Computed values

rutile tin(IV) oxide, Nb<sub>Sn</sub>–Ga<sub>Sn</sub> center, charge +1, spin 1/2, about Cs symmetry, nucleus: Sn with 6 O at 2.02 to 2.21 Å, 2.21 Å from the atom with the most spin, mean of 2 alike | HSE06 | local spin population from Voronoi analysis: -0.006 electrons | net s-electron spin within the atom's projector augmented-wave sphere: -0.003 electrons | integrated p spin density inside the atomic PAW sphere: -0.006 electrons | d-projected spin magnetization within the atom's PAW sphere: -0.003 electrons | N<sub>f</sub>↑ − N<sub>f</sub>↓ in the atom's PAW sphere: 0.001 electrons
alpha-cristobalite SiO<sub>2</sub> (101) surface, single silanol coverage 4.9 /nm², reaction O-WCl4* + BH3 → O-WHCl3* + BH2Cl (ligand swap with a co-reactant; following O-H* + WCl5 → O-WCl4* + HCl; the grafted W is bonded to one O and one OH of the surface), in-plane supercell area 1.63 nm² | transition-state theory on rev-vdW-DF2//r2SCAN+rVV10 (remark: not checked against measurements; a lower path may exist; the products lie above the transition state) | log10 of the reaction rate per free site in s⁻¹ from the gas at 1 Torr and 300 °C: 5.1 | log10 of the reaction rate per free site in s⁻¹ from the gas at 1 Torr and 400 °C: 5.0 | log₁₀ of the first-order rate constant for reaction from the adsorbed state, in s⁻¹, at 100 °C: 4.0 | log₁₀ of the first-order rate constant for reaction from the adsorbed state, in s⁻¹, at 200 °C: 6.2 | log₁₀ of the first-order rate constant for reaction from the adsorbed state, in s⁻¹, at 300 °C: 7.6 | log₁₀ of the first-order rate constant for reaction from the adsorbed state, in s⁻¹, at 400 °C: 8.6
gaseous ZnEt(OMe), name: ethyl(methoxo)zinc | binary-encounter-Bethe (BEB) theory on G0W0 levels//ωB97X-D3(BJ) (remark: not checked against measurements) | energy of the electron-impact ionisation cross-section maximum: 83 eV
zinc-blende boron monoarsenide, Na<sub>i</sub> center, defect charge of +1 | HSE06 (partly with r2SCAN force constants) + T-matrix (remark: not checked against measurements) | lowest phonon scattering resonance frequency (sharp or broad) from phase-shift analysis: 8.1 THz
Mg at the Σ5 (310)[001] symmetric tilt grain boundary in fcc Ir, substituting for Ir, 4.28 solute atoms per nm² | PBEsol + Landauer transport (remark: the same calculation in r2SCAN missed its lab check on pure metals' clean boundaries; the solute changed the boundary's structure; may not be converged) | additional specific resistance due to the solute: -0.061 fΩ m² | AR: 0.723 fΩ m² | mean electron reflectivity: 59.8 % | area-normalized Landauer conductance: 0.8270 ×10¹⁵ S/m²
amorphous gallium-zinc oxide (5:1 Ga:Zn), Ga atom (bonded to 5 O at 1.90 to 1.96 Å), pristine structure from quench run 3 | r2SCAN (remark: such values missed their lab check; a learned potential made the glass) | quadrupole interaction constant C_Q of the ⁷¹Ga nucleus: 19.0 MHz | quadrupolar asymmetry parameter η<sub>Q</sub>: 0.05
the gas-phase protolysis TaClF4 + HCl → TaCl2F3 + HF | PBE0-D3(BJ)//ωB97X-D3(BJ) (remark: the same calculation in ωB97M-V missed its lab check on transition metals' reaction enthalpies) | Δ<sub>r</sub>H(298 K): 26.1 kJ mol⁻¹
cubic aluminum monophosphide, Mg<sub>i</sub> center, BTE-RTA, T = 300 K, q = +2, n<sub>def</sub> = 1e20 cm⁻³, carrier-phonon scattering not included | r2SCAN + T-matrix and Boltzmann transport (remark: this method missed its lab check on dopants that give free carriers; the defect's scattering is probably a little low) | frequency at which the cumulative κ<sub>L</sub> reaches 50% of its total: 2.4 THz | MFP below which phonons contribute 50% of the lattice thermal conductivity: 400 nm